First-principles data

Compound  Space group  System  Method  Remark  Result
AlRhF6  R-3  electrons  HSE06+SOC  -  highest power factor over relaxation time (300 K) 18 ×10¹⁰ W/(m K² s); highest power factor over relaxation time (600 K) 22 ×10¹⁰ W/(m K² s); highest power factor over relaxation time (900 K) 19 ×10¹⁰ W/(m K² s)
Rb₃S₃Sb  P2₁3, no. 198  -  r²SCAN+rVV10  -  isochoric specific heat at 298 K 0.351 J/(g K)
AlO₄V  C2/m, no. 12  electrons in the conduction band  HSE06+SOC  -  Seebeck coefficient at 300 K (doping 1e+18 per cm³) -807 μV/K; Seebeck coefficient at 300 K (doping 1e+19 per cm³) -609 μV/K; Seebeck coefficient at 300 K (doping 1e+20 per cm³) -411 μV/K; Seebeck coefficient at 300 K (doping 1e+21 per cm³) -216 μV/K
B₄InO₇  Pmn2₁, no. 31  at a temperature of 300 K  r²SCAN  -  lattice thermal conductivity 6.5 W/(m K); isotopically pure lattice thermal conductivity 6.6 W/(m K); lattice thermal conductivity in 100 nm grains 5.2 W/(m K); lattice thermal diffusivity 2.5 mm²/s; isochoric heat capacity 2.55 MJ/(m³ K); heat capacity weighted anharmonic linewidth percent of frequency 1.3
BiLa₂O₅  C2, no. 5  -  r²SCAN  signs depend on the cell's orientation  piezoelectric stress coefficient (e14) -0.08 C/m²; piezoelectric stress coefficient (e16) -0.24 C/m²; piezoelectric stress coefficient (e21) 0.21 C/m²; piezoelectric stress coefficient (e22) -0.60 C/m²; piezoelectric stress coefficient (e23) 0.22 C/m²; piezoelectric stress coefficient (e25) -0.02 C/m²
ordered Bi₂Te₁.₅Se₁.₅  R3m, no. 160  -  r²SCAN+rVV10  -  mean on site force constant (Bi) 81 N/m; mean on site force constant (Te) 80 N/m; mean on site force constant (Se) 63 N/m
AgLaSSe₂Sr  Cmcm, no. 63  electrons in the conduction band  r²SCAN+SOC  -  Seebeck coefficient at 600 K (doping 1e+18 per cm³) -568 μV/K; Seebeck coefficient at 600 K (doping 1e+19 per cm³) -371 μV/K; Seebeck coefficient at 600 K (doping 1e+20 per cm³) -185 μV/K; Seebeck coefficient at 600 K (doping 1e+21 per cm³) -57 μV/K
IrSSb  Pca2₁, no. 29  at a temperature of 600 K  r²SCAN  -  lattice thermal conductivity 9.8 W/(m K); isotopically pure lattice thermal conductivity 9.9 W/(m K); lattice thermal conductivity in 100 nm grains 6.0 W/(m K); lattice thermal diffusivity 4.6 mm²/s; isochoric heat capacity 2.16 MJ/(m³ K); heat capacity weighted anharmonic linewidth percent of frequency 0.59
La4N2Se2S  C2/m  -  HSE06+SOC  -  undoped conductivity over relaxation time (best conducting, 900 K) 0.00049 ×10¹⁸ per Ω m s; undoped conductivity over relaxation time (second, 900 K) 0.00030 ×10¹⁸ per Ω m s; undoped conductivity over relaxation time (third, 900 K) 0.00021 ×10¹⁸ per Ω m s
Ge₇Si₂₅  P1, no. 1  -  HSE06+SOC  -  undoped Seebeck coefficient with scattering by density of states (600 K) 14 μV/K; undoped Seebeck coefficient with scattering by density of states (900 K) 37 μV/K
BaBOF3  P21/c  -  HSE  -  electronic permittivity 2.36; refractive index 1.54; birefringence 0.019; reflectance below the gap 0.045; electronic polarisability 5.79 Å³ per formula unit
CaCoF5  C2/c  -  r²SCAN+U and HSE06  -  strongest infrared line 567 cm-1; strongest infrared line's intensity 680 km/mol; total infrared intensity 2360 km/mol; highest polar longitudinal frequency 700 cm-1
orthorhombic NiSe₂  -  at a temperature of 300 K  r²SCAN  -  lattice thermal conductivity 11 W/(m K); isotopically pure lattice thermal conductivity 12 W/(m K); lattice thermal conductivity in 100 nm grains 7.6 W/(m K); lattice thermal diffusivity 5.1 mm²/s; isochoric heat capacity 2.11 MJ/(m³ K); heat capacity weighted anharmonic linewidth percent of frequency 0.71
AuS₃ScSr  P2₁/m, no. 11  at a temperature of 600 K  r²SCAN  -  median speed (heat carriers along the worst direction) 1.1 km/s; median lifetime (heat carriers along the worst direction) 4.3 ps
LaO₇TaY₂  Cmcm, no. 63  -  r²SCAN  -  highest phonon frequency 854 cm-1; mean phonon frequency 323 cm-1; Debye temperature of the mean phonon frequency 620 K; widest phonon gap 51 cm-1; zero point energy 60.1 meV/atom; isochoric specific heat at 298 K 0.359 J/(g K)
BaIrMnO₆  P312, no. 149  at a temperature of 600 K  r²SCAN+U  -  cubic forces at classical thermal displacements percent of harmonic 21; four phonon percent of heat carrying phonons scattering 14; tunnelling percent of conductivity 10
CuHfRbSSe₂  Cmcm, no. 63  at a temperature of 300 K  r²SCAN  -  median speed (heat carriers along the worst direction) 1.1 km/s; median lifetime (heat carriers along the worst direction) 12 ps
perovskite ErFeO₃  -  at a temperature of 300 K  r²SCAN+U  -  frequency below which heat is carried in 100 nm grains (50%) 76 cm-1; frequency below which heat is carried in 100 nm grains (90%) 302 cm-1
SnTeZr  P4/nmm, no. 129  -  r²SCAN  -  plasma energy 2.2 eV; root mean square Fermi speed 0.49 ×10⁶ m/s; coupling weighted logarithmic mean phonon energy 15 meV; coupling weighted root mean square phonon energy 17 meV; lambda times mean square phonon energy 33 meV²; phonon energy below which half of lambda lies 16 meV
CaO₈Sr₂V₂  R-3m, no. 166  p-type transport  HSE06+SOC  -  highest power factor over relaxation time (300 K) 23 ×10¹⁰ W/(m K² s); highest power factor over relaxation time (600 K) 40 ×10¹⁰ W/(m K² s); highest power factor over relaxation time (900 K) 44 ×10¹⁰ W/(m K² s)
stannite-type CdCu₂SnTe₄  -  p-type transport  HSE06+SOC  -  highest power factor over relaxation time (300 K) 4.9 ×10¹⁰ W/(m K² s); highest power factor over relaxation time (600 K) 15 ×10¹⁰ W/(m K² s); highest power factor over relaxation time (900 K) 31 ×10¹⁰ W/(m K² s)
Cs2FeO4  Pnma  -  r²SCAN+U  -  rms displacement at 298 K (O, a) 0.163 Å; rms displacement at 298 K (O, b) 0.165 Å; rms displacement at 298 K (O, c) 0.166 Å
Ca₂NbO₆Ti  P2₁/m, no. 11  -  r²SCAN+U  -  energy above hull 12 meV/atom; density 4.43 g/cm³
kyawthuite (BiO₄Sb)  -  -  r²SCAN  -  specific heat at 300 K 0.294 J/(g K)
Cu2HgSnSe4  Pmn21  -  r²SCAN+SOC  The undoped crystal's own electrons and holes change the coefficient by 10 μV/K or more up to 10¹⁹ per cm³ at 300 K, up to 10²⁰ at 600 K and up to 10²⁰ at 900 K, and the second set's often at heavier doping and lower temperature too. Those values, of which some even have their sign reversed, hang on the gap, and on giving electrons and holes the same relaxation time. r2SCAN can close a real gap  undoped conductivity over relaxation time (c, 300 K) 0.81 ×10¹⁸ per Ω m s; undoped conductivity over relaxation time (c, 600 K) 2.3 ×10¹⁸ per Ω m s; undoped conductivity over relaxation time (c, 900 K) 4.1 ×10¹⁸ per Ω m s
F₆MgRh  R-3, no. 148  -  r²SCAN  -  rms displacement along one axis at 298 K (Mg) 0.096 Å; rms displacement along one axis at 298 K (Rh) 0.081 Å; rms displacement along one axis at 298 K (F) 0.115 Å
Al₂O₃  C2/m, no. 12  p-type transport  HSE06+SOC  -  highest power factor over relaxation time (300 K) 12 ×10¹⁰ W/(m K² s); highest power factor over relaxation time (600 K) 22 ×10¹⁰ W/(m K² s); highest power factor over relaxation time (900 K) 28 ×10¹⁰ W/(m K² s)
GeMg₂Se₄  I-42m, no. 121  at a temperature of 300 K  r²SCAN+rVV10  -  lattice thermal conductivity (a) 3.4 W/(m K); lattice thermal conductivity (b) 3.4 W/(m K); lattice thermal conductivity (c) 5.1 W/(m K)
ScSe₃Si  R-3, no. 148  electrons in the conduction band  r²SCAN+SOC  -  highest power factor over relaxation time (300 K) 17 ×10¹⁰ W/(m K² s); highest power factor over relaxation time (600 K) 34 ×10¹⁰ W/(m K² s); highest power factor over relaxation time (900 K) 45 ×10¹⁰ W/(m K² s)
CuFe₄NiO₈  C2/m, no. 12  at a temperature of 600 K  r²SCAN+U  -  median free path (heat carriers) 48 nm; median speed (heat carriers) 3.7 km/s; median lifetime (heat carriers) 12 ps
marokite (CaMn₂O₄)  -  at a temperature of 600 K  r²SCAN+U  -  lattice thermal conductivity within one 100 nm grain (a) 2.3 W/(m K); lattice thermal conductivity within one 100 nm grain (b) 2.5 W/(m K); lattice thermal conductivity within one 100 nm grain (c) 3.5 W/(m K)
CsCuF4  I4/mcm  holes  r²SCAN+SOC  The holes are so heavy that they may hop rather than move in bands, which the calculation assumes  Seebeck coefficient at 600 K (doping 1e+18 per cm³) 866 μV/K; Seebeck coefficient at 600 K (doping 1e+19 per cm³) 668 μV/K; Seebeck coefficient at 600 K (doping 1e+20 per cm³) 470 μV/K; Seebeck coefficient at 600 K (doping 1e+21 per cm³) 272 μV/K